Simulation summary

With r2SCAN+rVV10, we obtain for wurtzite-stannite HgCu2SiS4 a theoretical band gap of 0.76 eV.
Calculations on rhombohedral CdAs2Te4 (R-3m, no. 166) with HSE yield a theoretical band gap of 0.70 eV.
Calculations on tetragonal Be2Co4NbSi2 (P4/mmm, no. 123) with r²SCAN yield a theoretical band gap of 0.00 eV.
With G0W0 with spin-orbit coupling, we obtain for RhLuO3 perovskite a theoretical band gap of 2.28 eV. Experimentally, it has a band gap of 2.2 eV (perovskite, approximate).
With DD-r2SCANH with spin-orbit coupling, we obtain for triclinic Al2TlTeBr5 (P-1, no. 2) a theoretical band gap of 5.65 eV.
With GGA-PBE, we obtain for Hf4ReCu3 (I41/amd) a theoretical band gap of 0.00 eV.
With r2SCANh, we obtain for monoclinic Cd2Mg3S5 (C2, no. 5) a theoretical band gap of 3.54 eV.
With HSEsol, we obtain for zinc-blende AlP (F-43m) a theoretical band gap of 2.17 eV. When it is measured, the band gap is 2.45 eV (zincblende, 298 K, indirect).
With GGA-PBE, we obtain for cubic MoMnKF6 (F-43m, no. 216) a theoretical band gap of 2.08 eV.
With HSEsol, we obtain for trigonal Mg2Cu2Se2S (P3m1, no. 156) a theoretical band gap of 1.94 eV.
Calculations on orthorhombic MgLi2GeS4 (Pmn21, no. 31) with HSE yield a theoretical band gap of 3.86 eV.
With GGA-PBE, we obtain for hexagonal Al3Ho (P63/mmc, no. 194) (remark: 4f levels left out) a theoretical band gap of 0.00 eV.
With HSEsol, we obtain for CuPt-ordered GaInP2 a theoretical band gap of 1.53 eV. Experimentally, it has a band gap of 1.8 eV (spontaneously ordered sample, approximate value).
Calculations on tetragonal Si3O4Br2Cl2 (I41, no. 80) with r²SCAN yield a theoretical band gap of 5.81 eV.
Calculations on trigonal ZrOS (zirconium oxide sulfide) (P3m1, no. 156) with r2SCAN+D4 yield a theoretical band gap of 2.03 eV.
Calculations on CsAu3S2 (P63/mmc) with HSEsol yield a theoretical band gap of 2.08 eV.
Calculations on CsAlF4 (P4/mmm) with r2SCAN0 yield a theoretical band gap of 10.87 eV.
With GGA-PBE, we obtain for delafossite copper(I) aluminate (R-3m, no. 166) a theoretical band gap of 1.80 eV.
Calculations on cubic ReAsBr (F-43m, no. 216) with HSE yield a theoretical band gap of 1.11 eV.
With GGA-PBEsol, we obtain for TiNiSi-type SnPtLa (Pnma, no. 62) a theoretical band gap of 0.00 eV.
With HSE, we obtain for orthorhombic HfYbO3 (Pnma, no. 62) a theoretical band gap of 2.41 eV.
With HSE, we obtain for monoclinic ZrAg2Se3 (C2/m, no. 12) a theoretical band gap of 1.04 eV.
With HSE, we obtain for tetragonal Hg3Cs2Te4 (P42/mbc, no. 135) a theoretical band gap of 1.99 eV.
With r2SCAN+U, we obtain for triclinic MnNaP2O7 (P1, no. 1) a theoretical band gap of 0.94 eV.